Computed values

Formula & Case & Theory & Remark & Result \\
\hline
a free-standing (001) film of 6 cation layers cut from tetragonal (P42/nmc) Hf0.5Zr0.5O2 & indexed on a 3.6 × 3.6 × 5.2 Å cell, Hf and Zr in alternate planes, with 2 H2O taken up on each face per 26 Å² cell & HSE06 on r2SCAN+rVV10 geometries & the same calculation in r2SCAN+rVV10 missed its lab check; it may have no barrier to the lower form; only metastable & surface energy (mean of both faces, relative to the crystal and free H2O at 0 K) -0.06 J/m2; energy change from the bare film (per H2O taken up, negative if favorable) -1.090 eV \\
isolated slab with 4 metal-atom layers built from bulk P42/nmc HfO$_2$ in the (110) orientation & clean slab with symmetry constraints, indexed to a 3.6 × 3.6 × 5.2 Å bulk cell & LDA on r2SCAN+rVV10 geometries & not checked against measurements; keeps its phase only while its symmetry is held & surface energy (mean of both faces) 2.47 J/m2; energy relative to the bulk monoclinic (P21/c) phase 1116.3 meV per cation; magnitude of the difference between its faces' vacuum levels 0.00 eV \\
a free-standing (100) film of 6 cation layers cut from antipolar orthorhombic (Pbca) ZrO2 & indexed on a 10.1 × 5.3 × 5.1 Å cell, with 1 × (O replaced by 2 Cl) on each face per 27 Å² cell & LDA on r2SCAN+rVV10 geometries & not checked against measurements & surface energy (mean of both faces, relative to the crystal and free HCl and H2O at 0 K) 0.90 J/m2; energy relative to the bulk monoclinic (P21/c) phase and free HCl and H2O at 0 K 275.5 meV per cation; energy of the crystal that it was cut from relative to the bulk monoclinic (P21/c) phase 26.4 meV per cation; energy change from the bare film (per O replaced by 2 Cl, taking up HCl and giving off H2O, negative if favorable) -1.761 eV; magnitude of the difference between its faces' vacuum levels 0.00 eV \\